DFT results

* CoFe₄NiPd₂ (P4/mmm, no. 123), V_Ni× defect, periodic cell with 32 atoms: DFT-r2SCAN mean radial displacement of the defect's first coordination shell (positive outward) -0.011 angstrom, largest displacement magnitude among host-lattice atoms 0.016 angstrom
* IrSi₂Y₂(010) surface (C2/m, no. 12), 4.2-Å-thick slab: DFT-r2SCAN mean NN distance 2.564 angstrom, separation of the film's two opposite outermost atomic planes 2.452 angstrom, shortest interatomic distance 2.349 angstrom
* Cr₂NRh (R3m, no. 160): DFT-HSE06 density of states N(E) averaged over approximately EF ± 0.2 eV 0.644 states/eV per atom, average band velocity magnitude at EF 3.624 10⁵ m/s
* Li2TeCl6 (P-31m), sheet, 1 layer: vdW-DF3-opt1 (remark: doubtful: it includes the strain energy of another functional's geometry) E_f -1.3 eV per atom
* Zr4CrZn3 (P4/mmm), (110) surface, 9.3 Å film: MACE-MPA-0 (machine-learned potential) surface energy 1.6 J/m²
* CaSb₃ (C2/m, no. 12), Sbᵢ× defect, in the antimony-rich limit, using a cell of 32 atoms: PET-OMAD-S (machine-learned potential) ΔEf 1.4 eV
* ZnO (I4/m), (110) surface, 11.6 Å film: DFT-HSE06 surface energy 0.5 J/m²
* CFe₂Ge₂ScY (Cm, no. 8): DFT-HSE06 (remark: doubtful: it includes the strain energy of another functional's geometry) E_f -0.2 eV per atom
* La4AgAl (P4/mmm): DFT-PBEsol density of states N(E) averaged over approximately EF ± 0.4 eV 1.109 states/eV per atom
* GaGe₃Ir₄Y₂ (P4̄m2, no. 115), Ga_Ir× defect (site 2 of 3), 30-atom host supercell, chemical potentials taken from the elemental phases: DFT-r2SCAN ΔEf 1.6 eV
* ordered AlP₀.₇₅As₀.₂₅ (Amm2, no. 38), V_P× defect (site 2 of 4), periodic cell with 32 atoms: DFT-r2SCAN (remark: doubtful) net spin magnetisation per cell 0.331 μ_B, highest spin moment of any atom 0.034 μ_B
* HfPd₄Pt₃(010) surface (Immm, no. 71), 9.9-Å-thick slab: r2SCAN+SOC density of states N(E) averaged over approximately EF ± 0.2 eV 0.788 states/eV per atom
* NbO₅V (Pnma, no. 62), In_V defect, substitution level 1/4: BEEF-vdW (remark: doubtful) net spin magnetisation per cell 2.002 μ_B
* Bi₂CaCu (P4/nmm, no. 129), Sn_Bi defect (8-fold site), substitution level 1/16: DFT-PBEsol density of states N(E) averaged over approximately EF ± 0.4 eV 0.445 states/eV per atom
* Ag₃Al₄Ba₂Zn (P4̄m2, no. 115): optPBE-vdW density of states N(E) averaged over approximately EF ± 0.4 eV 0.628 states/eV per atom
* Nb5Si3 (Fmmm), Mg substituting for Nb (11-fold site), 1 in 20: DFT-r2SCAN (remark: doubtful) substitutional energy 1.7 eV
* CHf₂Mg(112̄0) surface (R3m, no. 160), 6.5-Å-thick slab: DFT-PBEsol density of states N(E) averaged over approximately EF ± 0.2 eV 0.672 states/eV per atom
* LiCrBr4 (P2/m), sheet, 3 layers: r2SCAN+rVV10 harmonic average of the effective mass of holes over crystal directions 0.871 m_e, highest spin moment of any atom 2.963 μ_B
* alpha-O₈V₂Zn₃, Hf_V defect, substitution level 1/4: DFT-HSE06 (remark: doubtful) net spin magnetisation per cell 0.000 μ_B, highest spin moment of any atom 0.122 μ_B
* PtSi₂Ti₂ (P4/mbm, no. 127): DFT-PBEsol density of states N(E) averaged over approximately EF ± 0.2 eV 0.617 states/eV per atom, arithmetic mean of the Voigt and Reuss shear moduli 105.3 GPa, E_VRH 265.1 GPa, elastic stiffness c11 343.3 GPa, elastic stiffness c12 131.9 GPa, elastic stiffness c13 125.6 GPa
* Hf2V3Pt (R-3m), Zn substituting for Pt, 1 in 4: optB88-vdW density of states N(E) averaged over approximately EF ± 0.4 eV 1.004 states/eV per atom
* Pt3Ge2Si2 (P-1), Sb substituting for Ge, 1 in 10: DFT-HSE06 substitutional energy 0.3 eV
* HfSc2PdCu2Zn3 (Amm2): DFT-PBEsol D_calc 8.086 g/cc, mean NN distance 2.612 angstrom, lattice constant a 3.318 angstrom, b-axis lattice constant 12.24 angstrom, cell parameter along the c axis 7.061 angstrom, mean separation ⟨d⟩ between hafnium and its 13 closest neighbors 2.918 angstrom
* CdO₃Sb (R3, no. 146), V_Cd× defect (site 2 of 2), periodic cell with 30 atoms: DFT-PBEsol (remark: doubtful) net spin magnetisation per cell 0.250 μ_B, highest spin moment of any atom 0.036 μ_B
* Co₅Pt₆W(010) surface (Cmmm, no. 65), 5.7-Å-thick slab: DFT-PBEsol density of states N(E) averaged over approximately EF ± 0.2 eV 1.379 states/eV per atom, spin polarization P close to the Fermi level -62.53 %, highest spin moment of any atom 1.923 μ_B
* 1T-SiTe₂, Se_Si defect, 25% Se doping: DFT (LDA) density of states N(E) averaged over approximately EF ± 0.4 eV 0.432 states/eV per atom
* P₂S₇ (P1̄, no. 2): DFT (LDA) calculated widest gap in the density of states around EF 1.823 eV, calculated energy separation between the highest filled and lowest empty states 1.823 eV
* CaLa2RuO6 (P21/c): DFT-r2SCAN highest spin moment of any atom 1.308 μ_B
* GeHfO₄ (I4₁/a, no. 88), Ir_Ge defect, 25% Ir doping: optB88-vdW net spin magnetisation per cell 1 μ_B, highest spin moment of any atom 0.608 μ_B
* In₄Mg₅Pd₄ (P1̄, no. 2): optB88-vdW density of states N(E) averaged over approximately EF ± 0.4 eV 0.273 states/eV per atom
* Y2PtAl6Ge4 (R-3m), neutral Pt vacancy, 52-atom cell: SOGGA11 density of states N(E) averaged over approximately EF ± 0.4 eV 0.251 states/eV per atom
* CeTeCl, (001) film, about 8 Å thick, with O for the outermost Te: DFT-PBEsol mean NN distance 2.960 angstrom, thickness t measured between outermost atomic centres 4.563 angstrom, distance from a substituted site to the nearest host atom in the film 3.148 angstrom